Crystal, Space group, System, Functional, Remark, Result
[Ru(H₂O)₆]³⁺(aq) + C₄H₅NO₄²⁻(aq) ⇌ [Ru(C₄H₅NO₄)(H₂O)₃]⁺(aq) + 3 H₂O, -, "ligand, in any protonation state: L-aspartate", LC-ωPBE-D3(BJ)/SMD//B3LYP-D4 with no outer waters, the same calculation in ωB97M-V/SMD missed its lab check; the method's mean absolute error on like measurements is 8.8 log units, log₁₀ K_bind (25 °C) 44.4
O interstitial in amorphous In-Zn-O (In:Zn = 1:5), -, "charge state -1, O–Zn bond length 1.96 Å, O–In bond lengths 2.05 and 2.16 Å", r²SCAN, a learned potential made the glass; a lower form of another sort isn't counted, AIM charge q(O) of that atom -1.12 e
"La-substituted polar orthorhombic ZrO₂ with La on 6.25% of cation sites, having compensating vacancies on 1.56% and uncompensated vacancies on 3.12% of its O sites", -, "no applied stress, random alloy modelled by one Zr₃₀La₂O₆₁ SQS, single-domain, axis convention: 1 the longest axis, 3 parallel to P on the fluorite-referenced branch", r2SCAN+rVV10, "not checked against measurements; the gap is narrow, which makes responses unsure", "piezoelectric charge constant d33 -4.0 pm/V; piezoelectric charge constant d31 -1.5 pm/V; piezoelectric charge constant d32 -3.5 pm/V; piezoelectric charge constant d15 -2.7 pm/V; piezoelectric charge constant d24 7.2 pm/V; d33,f piezo coefficient of a clamped thin film (c-axis direction) -5.72 pm/V"
one Ru atom replacing one Si atom 0.5 Å under the Si-terminated (112) face of WSi₂ in its tetragonal form, -, -, BEEF-vdW on rescaled rev-vdW-DF2 geometries, the same calculation in rev-vdW-DF2 missed its lab check on pure metals, energy to replace one silicon atom with ruthenium using the elemental solids as reservoirs 0.41 eV; energy of the impurity at this site relative to the same kind of site 4.4 Å deep (negative means more stable here) -1.98 eV
diamond cubic Si, Fd-3m, "Y on Si's site, charge -1, Y relaxed off the site, no free-carrier scattering", r2SCAN + T-matrix and Boltzmann transport, "this method missed its lab check on dopants that give free carriers; rough, as an atom is too loosely held to be harmonic", n_defect for a 10% reduction in κL at 300 K 8.3e+17 cm⁻³; n_defect for a 50% reduction in κL at 300 K 2e+19 cm⁻³
"amorphous multicomponent oxide with In, Ga and Zn cations in a mole ratio of 2:2:1", -, "Zn atom (bonded to 4 O; 2.50 Å from the defect) at interstitial H (charge -1; as a hydroxyl; nearest metals Ga at 2.3 Å, In at 2.4 Å, In at 2.4 Å, Zn at 2.5 Å and Ga at 2.5 Å)", r²SCAN, "not checked against measurements; a learned potential made the glass; it may ionize in a larger cell; metals trap two of the electrons, and in HSE06 such forms are almost never as stable as charge +1; without the cell's charged background, about 0.2 eV higher per unit of positive charge; with the core hole its sign may differ", initial-state Zn 1s core-level shift (CLS) from the mean Zn binding energy in the defect-free film -0.14 eV; initial-state ΔBE(Zn 1s) vs. the same atom without the defect 0.06 eV
"near-interface V_O at Si(001)/SiO₂, interface model 2", -, "1.4 Å into the Si from interface 1, total charge 0, reaction: Si-Si + H2 → Si-H + H-Si", HISS, one path at one site in one model; may include a change elsewhere in the stack; not checked against measurements, "transition-state energy relative to the isolated neutral site and gas-phase H₂ 2.50 eV; final-state energy, EFS, with the bare neutral site and H₂ in the gas phase as the energy zero 0.34 eV"
bilayer of α-In2Se3-type Ga2Se3 (fourfold side down) on α-In2Se3-type Ga2Se3 (fourfold side up) midway between AcBbA BaAcB and AcBbA CbBaC stacking, -, "stacking order: bottom → top, anions: uppercase", r2SCAN+rVV10, not checked against measurements, energy relative to AcBbA BaAcB stacking 14.56 meV per unit cell; distance from the top atomic plane of the lower layer to the bottom atomic plane of the upper layer 3.425 Å
the reaction NO* → N* + O* on Si-terminated IrSi(011) (axes b < a < c), -, -, harmonic transition-state theory on optB88-vdW//rev-vdW-DF2, the same calculation in rev-vdW-DF2 missed its lab check on barriers, "log10 k_fwd (s⁻¹) at 200 °C 8.8; log10 k_fwd (s⁻¹) at 300 °C 9.6; log10 k_fwd (s⁻¹) at 400 °C 10.2; log10(k_rev/s⁻¹) at 300 °C, per site at unit coverages 1.3"
MoBr₄* + Zn* → MoBr₃* + ZnBr* over Mo(110) at an Zn precoverage of 14.3 per nm², -, 1.12 nm² of surface per periodic cell, harmonic transition-state theory on RPBE//rev-vdW-DF2, "the barrier may be too low, as DFT didn't follow the whole path; DFT didn't follow the whole path; may be too fast, as any rise to the separated fragments isn't counted", log10 of the forward rate constant in site⁻¹ s⁻¹ at 200 °C and unit coverages 9.5; log10 of the forward rate constant in site⁻¹ s⁻¹ at 300 °C and unit coverages 10.1; log10 of the forward rate constant in site⁻¹ s⁻¹ at 400 °C and unit coverages 10.5
an O vacancy with added H near the interface of amorphous Al2O3 on amorphous InGa3Zn2O8, -, 1.2 Å into the amorphous Al2O3 from interface 1, HSE, one site in one model; a nearby site is lower; a lower state of another sort isn't counted; includes a wider rearrangement of the stack; a lower structure may be missing; not checked against measurements, "binding energy of H relative to a free H atom (positive if bound), Fermi level at the CBM of amorphous InGa₃Zn₂O₈ 2.73 eV"
Ti(CH3CH(CH2)CH3)CpCl2 adsorbed on Al-terminated γ-TiAl(110), -, -, rev-vdW-DF2, -, d_max(C-C) within the adsorbate 1.55 Å; maximum Ti-Cl bond length within the adsorbate 2.45 Å
wurtzite GaN with Ca on 8.33% of the cation sites and Zr on 8.33% of the cation sites, -, "(0001) film at +2% biaxial strain, one quasi-random Ga40Ca4Zr4N48 cell", GGA-PBEsol, not checked against measurements, stiffened longitudinal acoustic velocity along c 6.91 km s⁻¹
(101)-oriented alpha-cristobalite SiO₂ with 4.9 Q3 Si-OH surface sites per nm², -, "band of the twist of SiH2 bonded to two O (one mode per cell) at the reacting site after the step O-SiH3* + H2O → O-SiH2(OH)* + H2 (earlier: SiH3(NiPr2) binds at O-H and loses NiPr2 as HNiPr2), cell covering 1.6 square nanometres", r2SCAN+rVV10, not checked against measurements; the product may have lower forms, out-of-plane IR intensity per cell 2.9 km/mol
second transition state in the aqueous cleavage of the Si-O bond of Si(OH)2-O in the ring Si(OH)2O(Si(OH)2O)3 (a cluster model of SiO2) by H3PO4, -, "3 further explicit waters, etchant at 1 mol/L, associative path; at this point: Si-O breaks and H transfer", B3LYP-D4/C-PCM, -, Si(central)–O(leaving) bond length 1.922 Å; absolute value of the imaginary frequency 426 cm^-1
"amorphous multicomponent oxide with In, Ga and Zn cations in a mole ratio of 1:4:1", -, "O atom (neighbours Zn at 1.94 Å (which has 4 O), In at 2.04 Å (5 O), In at 2.11 Å (6 O); 2.64 Å from the defect) at interstitial H (charge -1; as H on metal; nearest metals Ga at 1.6 Å, Ga at 2.9 Å, Ga at 3.1 Å, In at 3.2 Å and In at 3.2 Å)", LAK on r2SCAN geometries, such values missed their lab check; a learned potential made the glass; usually not the lowest form at this charge; includes a lasting rearrangement of the glass, ¹⁷O quadrupolar coupling constant C_Q 4.93 MHz; electric field gradient asymmetry parameter 0.21
gas-phase dissociative ionization e⁻ + CuCl(vtms) → Cu(vtms) + Cl⁺ + 2 e⁻, -, vtms: vinyltrimethylsilane, ωB97M-V//ωB97X-D3(BJ), not checked against measurements, thermodynamic threshold energy at 0 K 18.15 eV
atomic Cl on the Si-terminated C54-TiSi₂(111) surface precovered with 8.8 Si atoms/nm², -, 1.36 nm² of surface per periodic cell, r2SCAN+rVV10//rev-vdW-DF2, the same calculation in rev-vdW-DF2 missed its lab check on clean surfaces, "surface binding energy of the adsorbate, Eb (negative if bound) -3.34 eV; E_ads − E_ads(clean surface), positive if weaker -0.02 eV"
non-crystalline SiCN hydrogenated to 39 at.% H (cell formula Si₃₆N₂₂C₂₈H₅₄), -, "reaction Si-CH3 + H2O → Si-OH + CH4 of one molecule with one Si-CH3 bond, arithmetic mean across 3 typical bonds", rev-vdW-DF2 on r2SCAN+rVV10 geometries, "barely checked against measurements; the glass is a bond-switching model; probably about 0.2 eV too low, to judge by coupled cluster on molecules", relative TS energy ΔETS (w.r.t. the gas-phase reactant and guest-free glass) 1.83 eV; ΔE‡ relative to the molecule's lowest minimum beside the bond 2.32 eV
amorphous In-Ga-Zn oxide (In:Ga:Zn = 3:1:1), -, "O atom (bonded to 2 In and 1 Ga; to 2 In and 2 Ga without the defect; 3.35 Å from the defect) at an O vacancy (charge 0; the missing O was bonded to 2 In and 1 Zn; nearest metals In at 2.0 Å, Zn at 2.1 Å, In at 2.6 Å, In at 2.7 Å and Ga at 3.4 Å)", r²SCAN, such values missed their lab check; a learned potential made the glass; it may ionize in a larger cell, ¹⁷O quadrupolar coupling constant C_Q 4.46 MHz; electric field gradient asymmetry parameter 0.62
an O vacancy near the interface of amorphous HfO2 on amorphous InGaZn4O7, -, "6.7 Å into the amorphous InGaZn4O7 from interface 1, total charge 0, reaction: the O vacancy + H2 → 2 H on its cations", RPBE, one path at one site in one model; not checked against measurements, "ΔEIS vs. neutral site + H₂(g) 0.96 eV; transition-state energy relative to the isolated neutral site and gas-phase H₂ 2.55 eV; final-state energy, EFS, with the bare neutral site and H₂ in the gas phase as the energy zero 1.88 eV"
the gas-phase reaction AlMe2(dmae) → AlMe2 + dmae, -, dmae: 2-dimethylaminoethoxo, r2SCAN-D4//PBE0-D3(BJ), not checked against measurements, bond dissociation enthalpy (BDE) at 298 K 525.1 kJ mol⁻¹
amorphous InGaZnO₄ bearing 6.9 OH groups per square nanometer, -, "Cl atom (bonded to Zn, and to Zn of the surface) of intact adsorbed ZnCl2, θ = 0.86 nm⁻²", HSE06 ΔSCF on r2SCAN+rVV10 geometries, "its lab check passed, but had no case like this; one small patch, and a learned potential made the glass; the surface is metastable, as it has a lower form; a bond of the surface opens", chlorine 2p3/2 ionisation energy referred to the adsorbate-free surface's vacuum level after calibration against a single measured line 203.98 eV
gaseous AgCl(PH3), -, name: chloro(phosphine)silver, B2GP-PLYP-D3(BJ)//ωB97X-D3(BJ), not checked against measurements, vertical IE 9.39 eV; IE_ad 9.30 eV; EA_v 0.18 eV; adiabatic electron affinity 0.29 eV; VDE (anion) 1.00 eV